First-principles data

Calculations on a vacancy of Ga next to interstitial H in zinc-blende GaAs (F-43m) (charge -1, spin 1/2, about Cs symmetry, nucleus: As with 4 Ga at 2.45 to 2.47 Å, 4.14 Å from the atom with the most spin, mean of 2 alike) with r²SCAN on HSE06 geometries (remark: probably depends on the cell's size; the isotropic part lacks core polarization; in a test radical the isotropic part was over 25% off the all-electron value) yield an isotropic part of the ⁷⁵As hyperfine interaction of 10.2 MHz and a ⁷⁵As anisotropic HFCC (A∥ − A_iso)/2 of 10.3 MHz.
With PBEsol on HSE06 geometries, we obtain for Al on Si's site next to As on Si's site in α-quartz SiO2 (P3221) (charge +1, spin 1/2, about C1 symmetry, nucleus: As with 4 O at 1.65 to 1.68 Å, part of the defect, 4.05 Å from the atom with the most spin) (remark: HSE06, which gave the structure, may spread the hole too far; the isotropic part lacks core polarization; in a test radical the isotropic part was over 25% off the all-electron value) an isotropic part of the ⁷⁵As hyperfine interaction of -1.37 MHz and a ⁷⁵As anisotropic HFCC (A∥ − A_iso)/2 of 0.11 MHz.